First-principles data

[GGA-PBE] Sc3InN4 (Fmmm, no. 69), neutral indium monovacancy (VIn), 32-atom simulation cell: mean outward NN displacement Δr around the defect = 0.073 Å, maximum host-atom displacement Δr_max = 0.095 Å
[r²SCAN] (010)-oriented GaAl3As4 surface (Cm, no. 8), 4.0 Å slab: E_vac − E_VBM = 5.92 eV